polar orthorhombic (Pca21) HfO2 with Sr on 3.12% of the cation sites and compensating vacancies on 1.56% of the O sites, (001) film at +3% biaxial strain, one quasi-random Hf31SrO63 cell, uniform polarization reversal with oxygen crossing the cation planes, through Pbcm by DFT-LDA (remark: not checked against measurements) -> switching barrier 152.4 meV per formula unit, energy of the reversed state relative to the start, with the dopants left in place -0.1 meV per formula unit, spontaneous polarization (half the charge switched along c) 68.9 μC/cm²
wurtzite AlN doped with 16.7% Sc on the cation sites, (0001)-oriented film at -2% biaxial strain, single Al40Sc8N48 special quasirandom structure, lowest unconstrained polarization-switching path found for 48 formula units by HSE06 on r2SCAN+rVV10 geometries (remark: not checked against measurements) -> switching barrier 81.4 meV per formula unit
polar orthorhombic (Pca21) HfO2 with Sb on 18.8% of the cation sites and compensating vacancies on 4.69% of the O sites, stress-free, one quasi-random Hf26Sb6O61 cell, lowest unconstrained path found for polarization reversal in 32 formula units by DFT (PBEsol) (remark: not checked against measurements) -> switching barrier 40.5 meV per formula unit
La/Nb co-substituted Pca2₁ Hf0.5Zr0.5O2 (La on 12.5% of cation sites, Nb on 12.5% of cation sites), zero external stress, single Hf12Zr12La4Nb4O64 SQS cell, concerted ferroelectric switching by O migration across the cation layers via Pbcm by r2SCAN+rVV10 (remark: not checked against measurements) -> switching barrier 108.9 meV per formula unit, energy of the reversed state relative to the start, with the dopants left in place 4.0 meV per formula unit, spontaneous polarization (half the charge switched along c) 68.7 μC/cm²
polar orthorhombic HfO2 (space group Pca2₁), (011) film, -2% biaxial strain, homogeneous switching with exchange of the polar and spacer layers by HSE06 on r2SCAN+rVV10 geometries (remark: not checked against measurements) -> switching barrier 66.2 meV per formula unit
wurtzite Al0.75Sc0.25N doped with 8.33% Y on the cation sites, (0001)-oriented film at +1% biaxial strain, single Al32Sc12Y4N48 special quasirandom structure, lowest unconstrained polarization-switching path found for 48 formula units by r2SCAN+rVV10 (remark: not checked against measurements) -> switching barrier 60.4 meV per formula unit
vacancy-compensated Sc-doped Pca2₁ ZrO2, Sc on 6.25% of cation sites and vacancies on 1.56% of O sites, (111)-oriented film at +3% biaxial strain, single Zr30Sc2O63 special quasirandom structure, lowest unconstrained polarization-switching path found for 32 formula units by r2SCAN+rVV10 (remark: not checked against measurements; the polar phase is strongly distorted; its saddle is one of uniform reversal) -> switching barrier 12.2 meV per formula unit
vacancy-compensated Y-doped Pca2₁ Hf0.5Zr0.5O2, Y on 6.25% of cation sites and vacancies on 1.56% of O sites, (001) thin film, in-plane biaxial strain -3%, one Hf15Zr15Y2O63 quasirandom supercell, homogeneous ferroelectric switching along the polar/spacer layer-exchange path by DFT-LDA (remark: not checked against measurements) -> switching barrier 44.4 meV per formula unit, energy of the reversed state relative to the start, with the dopants left in place 26.7 meV per formula unit, spontaneous polarization (half the charge switched along c) 57.8 μC/cm²